| compound | space group | case | functional | remark | result |
|---|---|---|---|---|---|
| alpha-alumina | R-3c | yttrium on the aluminum site next to lanthanum on the aluminum site, +1 charge state, S = 1/2, symmetry close to C1 | DD-PBE0 on HSE06 geometries | - | total spin population on the Al atoms -0.01 electrons; total spin population on the La atoms 0.03 electrons; total spin population on the O atoms 0.99 electrons; total spin population on the Y atoms -0.01 electrons |
| reaction Al(N(CH3)2)2Cl* → Al(N(CH3)2)Cl* + N(CH3)2* on Al-terminated D023-ZrAl3(110) | - | - | harmonic transition-state theory on rev-vdW-DF2 | this method missed its lab check on barriers | log10 k_fwd (s⁻¹) at 200 °C 6.3; log10 k_fwd (s⁻¹) at 300 °C 7.5; log10 k_fwd (s⁻¹) at 400 °C 8.4; log10(k_rev/s⁻¹) at 300 °C, per site at unit coverages 3.9; log10 γ at 300 °C, γ = reaction probability per gas-surface collision 0.0 |
| Ta | Im-3m | Re on Ta's site at the 1/2⟨111⟩ 71° mixed dislocation, Burgers vector 1/2⟨111⟩, line along ⟨111⟩, glide plane (110), one defect per 8.5 Å of line | GGA-PBEsol | the same calculation in r2SCAN missed its lab check | binding energy to the dislocation (positive = attractive) 0.07 eV |
| vapor-phase ligand metathesis of SiCl3CH3 with Al(CH3)3 giving SiCl2(CH3)2 and Al(CH3)2Cl | - | - | transition-state theory with Eckart tunneling on ωB97M-V//ωB97X-D3(BJ) | not checked against measurements | log10 of the ratio of reaction rate to collision rate at 100 °C in the high-pressure limit -17.5; log10 of the ratio of reaction rate to collision rate at 200 °C in the high-pressure limit -15.2; log10 of the ratio of reaction rate to collision rate at 300 °C in the high-pressure limit -13.6; log10 of the ratio of reaction rate to collision rate at 400 °C in the high-pressure limit -12.4 |
| Ru(EtCp)2 adsorbed on Ge(100)-(2×1), with one OH and one H on each dimer, and every OH on the same side of the row | - | non-dissociative adsorption, θ = 0.78 nm⁻² | r²SCAN+rVV10 | - | net atoms-in-molecules (Bader) charge on the adsorbate 0.04 e; VL shift upon adsorption -0.42 eV |
| gaseous c-Si6H12 | - | name: cyclohexasilane | binary-encounter-Bethe (BEB) theory on G0W0 levels//ωB97X-D3(BJ) | this method missed its lab check | peak electron-impact TICS 26.9 Å² |
| cubic Y2O3 | Ia-3 | Ca on Y's site next to N on O's site, charge +1, spin 1/2, on the Y site with 6 O at a mean 2.28 Å, about C1 symmetry, nucleus: Y with 6 O at 2.24 to 2.35 Å, 5.01 Å from the atom with the most spin | DD-PBE0 on HSE06 geometries | - | integrated spin magnetization in the atom's Voronoi volume 0.001 electrons |
| surface reaction SiCl3OH* → SiCl3* + OH* on tetragonal MoSi2(110) (Mo/Si termination) | - | - | harmonic transition-state theory on r²SCAN+rVV10//rev-vdW-DF2 | the same calculation in rev-vdW-DF2 missed its lab check on barriers | log10 k_fwd (s⁻¹) at 200 °C 2.4; log10 k_fwd (s⁻¹) at 300 °C 4.1; log10 k_fwd (s⁻¹) at 400 °C 5.3; log10(k_rev/s⁻¹) at 300 °C, per site at unit coverages 6.5; log10 γ at 300 °C, γ = reaction probability per gas-surface collision -0.1 |
| Ir adatom on Pd(100) | - | - | GGA-PBEsol | the same calculation in r2SCAN+rVV10 missed its lab check on metal adatoms | E_b of the adatom relative to the free atom (negative = bound) -6.009 eV |
| β-Si3N4(0001) with 6.0 NH2 and 6.0 NH per nm² | - | band of the N-H stretch of hydrogen-bonded NH2 bonded to Si (the lower in wavenumber of 2 such; one mode per cell) at the reacting site after the step N-HfCl(NH2)2* + NH3 → N-Hf(NH2)3* + HCl (earlier: HfCl4 binds at N-H and loses Cl as HCl, then NH3 replaces the grafted group's Cl with NH2, releasing HCl (twice)), 1.5 nm² cell | r²SCAN+rVV10 | not checked against measurements; the product may have lower forms | integrated IR absorption intensity per cell, polarised along the surface normal 100 km/mol |
| bare InP(110) | - | etch step *PH2 + *PH → *P + PH3(g) (PH3 forming from PH2 and a neighbouring PH; once the site has reacted with 3 HF), 1.47 nm² cell | RPBE//r²SCAN+rVV10 | not checked against measurements; a higher saddle may lie on the way; the initial surface may have a lower form; the reference surface relaxed to a lower form; the saddle covers only a later part of the step; the saddle covers only part of the step | reverse activation energy from the adsorbed products 0.37 eV |
| HZO | Pc | hydrogen at an interstitial site next to lanthanum on the hafnium site, polar orthorhombic phase, Hf and Zr in alternate (001) planes, charge +1, spin 1/2, about C1 symmetry, nucleus: H with 1 O at 0.98 Å, 1 Zr at 2.41 Å, 1 Hf at 2.47 Å and 1 La at 2.92 Å, part of the defect, 5.01 Å from the atom with the most spin | HSE | a lower, rearranged state exists | ¹H A-tensor principal component of least magnitude -0.43 MHz; intermediate-magnitude principal value of the ¹H hyperfine tensor -0.47 MHz; ¹H principal hyperfine coupling constant (largest in magnitude) 0.95 MHz |